DFT results

Crystal & Space group & Case & Theory & Remark & Highest optical phonon frequency at Γ [1/cm] \\
\hline
zinc-blende BeS & F-43m, #216 & - & PBEsol & without LO-TO splitting & 576 \\
Mg2Sc2S2Se3 & P-3m1 & - & HSE06+D3 & without LO-TO splitting & 481 \\
monoclinic CdKClBr$_2$ & P2$_1$/m, #11 & on the lattice of RbCdClBr2 & PBEsol & without LO-TO splitting & 234 \\
LiZnCl3 & Cmc21 & - & rVV10 & without LO-TO splitting & 318 \\
trigonal Sn$_2$TeMoS$_8$ & P3m1, #156 & - & r2SCAN+rVV10 & without LO-TO splitting & 398 \\
rhombohedral Sn$_2$Pb$_3$S$_4$Se & R3m, #160 & +0.8% biaxial strain in the (0001) plane & PBEsol & without LO-TO splitting & 229 \\
rhombohedral CaSrNI & R-3m, #166 & - & r2SCAN & without LO-TO splitting & 444 \\
trigonal Al$_3$NiRu$_2$ & P-3m1, #164 & - & optB88-vdW & without LO-TO splitting & 339 \\